First-principles data

crystal & symmetry & case & method & remark & result \\
\hline
Sc4RhAu2Ag & R-3m, rhombohedral & (11-20) facet, 4.7 Å thick layer & HSE03 & doubtful: it includes the strain energy of another functional's geometry & surface energy γ 1.15 J/m^2 \\
Ba3Zn2SnPb3 & Cm & - & PET-OMAD-S (machine-learned potential) & - & θD from elastic constants 154.8 K \\
In6AlPSb6 & P1, triclinic & point defect V_In× (site 2 of 6), 28-atom cell, chemical potentials of the pure elements & hybrid DFT (HSE06) & doubtful: it includes the strain energy of another functional's geometry & formation energy 3.60 eV \\
YScPt2 & Fm-3m & Hf substituting for Sc, 1 in 8 & r2SCAN+rVV10 & - & mean density of states in a window of roughly ±0.4 eV centred on EF 0.559 states/eV per atom \\
Hf2TaS4Se2 & P3m1 & Y substituting for Ta, 1 in 4 & hybrid DFT (HSE06) & - & mean density of states in a window of roughly ±0.4 eV centred on EF 0.150 states/eV per atom \\
langasite-type Ca3Al3Si2NbO14 & - & point defect Co_Al, 1 of 6 replaced & hybrid DFT (HSE06) & - & lattice constant a 8.025 Å; cell parameter along the c axis 4.930 Å; average nearest-neighbor distance at the 4-coordinate dopant site 1.878 Å; change in average atomic volume 0.658 % \\
TiTa2W5 & I4/mmm, tetragonal & point defect W_Ti×, 32-atom cell, chemical potentials of the pure elements & DFT (r2SCAN) & - & formation energy -0.44 eV \\
WC-type niobium mononitride & - & point defect Mo_Nb, Mo doping level: 5.56% & rev-vdW-DF2 & - & mean density of states in a window of roughly ±0.4 eV centred on EF 0.111 states/eV per atom \\
Ga3Al3PAs5 & P1 & S substituting for As (site 2 of 5), 1 in 10 & hybrid DFT (HSE06) & - & calculated widest band gap in the vicinity of the Fermi level 1.636 eV; calculated highest occupied to lowest unoccupied eigenvalue gap 0.000 eV \\
ordered Ba2HgAs0.5P1.5 & P1, triclinic & - & hybrid DFT (HSE06) & - & calculated band gap 0.92 eV \\
HfTi5AlC3 & R3m, rhombohedral & point defect Nb_Hf, 1 of 4 replaced & DFT (r2SCAN) & - & substitution energy E_sub 0.08 eV \\
In4GaP2As3 & C2 & (100) surface, 9.3 Å film & HISS & - & calculated lowest direct band-gap energy E_dir 1.776 eV \\
MgZrZn2 & P4/mmm, tetragonal & (110) facet, 6.5 Å thick layer & DFT (PBEsol) & - & WF 3.83 eV \\
lead cobalt tungstate (Pb2CoWO6) & C2/m, monoclinic & - & r2SCAN+rVV10 & not the ground state & largest local spin magnetic moment μ_spin 2.663 μ_B \\
Ga4AlN3P2 & C2, monoclinic & point defect In_Ga (4-fold site), 1 of 12 replaced & PET-OMat-S (machine-learned potential) & - & substitution energy E_sub 0.97 eV \\
Hf3Ti4TaN8 & R-3m & neutral Ti vacancy (site 2 of 2), 32-atom cell, from the pure elements & PET-OMat-S (machine-learned potential) & - & formation energy 2.57 eV \\
Sc3NO3 & P2_1/m, monoclinic & - & hybrid DFT (HSE06) & - & lattice constant a 5.947 Å; unit-cell parameter b 3.138 Å; cell parameter along the c axis 8.711 Å; volumetric mass density 4.086 g/cm3; average nearest-neighbor distance ⟨dNN⟩ 2.079 Å; β (conventional cell) 100.1 degrees \\
Ga2AlN2P & P63mc & neutral Al vacancy, 36-atom cell, from the pure elements & DFT-LDA & doubtful: it includes the strain energy of another functional's geometry & formation energy 4.96 eV \\
Ca4AuGa3 & Pmm2, orthorhombic & point defect Pt_Au, 1 of 4 replaced & DFT (r2SCAN) & - & lattice constant a 4.168 Å; unit-cell parameter b 4.383 Å; cell parameter along the c axis 11.27 Å; average nearest-neighbor distance at the 2-coordinate dopant site 2.507 Å; change in average atomic volume -0.356 % \\
Ti4CrCN4 & C2/m, monoclinic & - & WC & not the ground state & mean density of states in a window of roughly ±0.4 eV centred on EF 0.436 states/eV per atom; spin polarization near EF 9.48 %; largest local spin magnetic moment μ_spin 2.087 μ_B \\
InCrS3 & Cmc21 & - & DFT-LDA & - & harmonic average of the effective mass of holes over crystal directions 0.640 m_0; largest local spin magnetic moment μ_spin 3.245 μ_B \\
AgCu2 & Fd-3m, cubic & point defect Ag_Cu×, supercell size: 48 atoms & BEEF-vdW & - & mean density of states in a window of roughly ±0.4 eV centred on EF 0.282 states/eV per atom \\
YbAu3 & Pmmn & - & hybrid DFT (HSE06) & doubtful & mean density of states in a window of roughly ±0.2 eV centred on EF 0.345 states/eV per atom \\
NbCo4Ni & F-43m, cubic & point defect W_Nb, 1 of 4 replaced & mBEEF & doubtful: it includes the strain energy of another functional's geometry & substitution energy E_sub 0.96 eV \\